DFT results

DFT-r2SCAN run on Fe7Ge in Im-3m finished: volume = 12 Å³/atom